1. Mg14Ti7O12N9 (#156): r2SCAN formation energy -2.46 eV per atom
2. Tl3NbS4 (#217): r2SCAN+rVV10 formation energy -0.77 eV per atom
3. Ti7N6 (#148): r2SCAN formation energy -1.87 eV per atom
4. Na3MgHgSbO6 (#5): r2SCAN formation energy -1.76 eV per atom
5. TlAl3Te5 (#155): r2SCAN formation energy -0.56 eV per atom
6. BiTiSbO6 (#149): vdW-DF-cx formation energy -2.00 eV per atom
7. Na2Pb3Cl8 (C2/m): r2SCAN+rVV10 formation energy -1.59 eV per atom
8. NbWC2 (P-6m2): r2SCAN formation energy -0.18 eV per atom
9. Ti2NbN4 (Cmmm): PBEsol formation energy -1.31 eV per atom
10. SiC (#55): HSE06 formation energy -0.22 eV per atom [observed: SiC (phase not stated): formation enthalpy = -65 kJ/mol (298 K)]
11. K2Na2Sn2Sb2IBr (#160): HSE06+D3 formation energy -0.86 eV per atom
12. ThOs4Sb12 (Im-3): r2SCAN formation energy -0.22 eV per atom
13. Zn9Ga4Te11 (#6): r2SCAN formation energy -0.48 eV per atom
14. CaGdCoNi3 (#160): r2SCAN formation energy -0.16 eV per atom
15. FeV2O6 (#15): r2SCANh formation energy -2.34 eV per atom [observed: FeV2O6 (phase not stated): formation enthalpy = -1899 kJ/mol (298 K)]
16. AgPbBiSe3 (#44): r2SCAN+rVV10 formation energy -0.41 eV per atom